Calculations on NiSn2P3 (Cm) with r²SCAN yield an enthalpy of formation of -0.1 eV per atom.
With PET-OMat-S (machine-learned potential), we obtain for CoCr₆Ni (#187) an enthalpy of formation of 0.3 eV per atom.